First-principles data

At the GGA-PBEsol level, P_O (site 2 of 4) in UI2O8 (space group No. 14) (on 1 of 32 sublattice sites) shows a substitution energy of 6.18 eV.

According to GGA-PBEsol, K substituting for Ba in BaPt2Ga2 (space group I4/mmm) (1 in 5) has a substitution energy of 1.76 eV.

At the PET-OMat-S (machine-learned potential) level, Re substituting for Pd (site 1 of 2) in D022 NbPd3 (space group I4/mmm) (1 in 27) shows a substitution energy of 1.19 eV.

According to GGA-PBEsol, N_C (next to 2 Ta and 4 Ti) in Ti2TaNbC4 (space group No. 47) (on 1 of 16 sublattice sites) has a substitution energy of -1.74 eV.